DFT results

1. Hf3PtCu2 (P-3m1): DFT (r2SCAN) imaginary dielectric function ε_2 (interband only) at 0.5 eV 81, imaginary dielectric function ε_2 (interband only) at 0.75 eV 47, imaginary dielectric function ε_2 (interband only) at 1 eV 45, imaginary dielectric function ε_2 (interband only) at 1.25 eV 34, imaginary dielectric function ε_2 (interband only) at 1.5 eV 23, imaginary dielectric function ε_2 (interband only) at 2 eV 13
2. ScMgAuSn (Pmmm): DFT (r2SCAN) imaginary dielectric function ε_2 (interband only) at 3 eV 13, imaginary dielectric function ε_2 (interband only) at 5 eV 7.6
3. La6GeAs2Se3 (C2/m): r2SCAN+rVV10 imaginary dielectric function ε_2 (interband only) at 3 eV 7.2, imaginary dielectric function ε_2 (interband only) at 5 eV 7.9
4. HfTiNi4Al2 (P-6m2): DFT (r2SCAN) imaginary dielectric function ε_2 (interband only) at 0.5 eV 19, imaginary dielectric function ε_2 (interband only) at 0.75 eV 23, imaginary dielectric function ε_2 (interband only) at 1 eV 30, imaginary dielectric function ε_2 (interband only) at 1.25 eV 20, imaginary dielectric function ε_2 (interband only) at 1.5 eV 13, imaginary dielectric function ε_2 (interband only) at 2 eV 20